First-principles data

## interstitial H in amorphous In-Ga-Zn oxide (In:Ga:Zn = 1:4:1)
DFT-HSE06 results
remark: a learned potential made the glass; not checked against measurements; the RPA puts such levels lower in energy; some of its traps are shallow in r2SCAN, and may ionise in a larger cell
standard deviation over sites of the Fermi level at which charge states +1 and -1 have equal formation energy: 0.18 eV
σ of ε(+1/-1) over sites, after any downhill hop at each charge: 0.16 eV

## zinc-blende gallium phosphide, P(i) defect, most favourable atomic arrangement for each defect charge
DFT-HSE06 results
remark: a charge isn't stable at this strain; not checked against measurements
change in defect formation energy at -2% biaxial strain in the (001) plane, most favorable orientation, charge state 0: 231 meV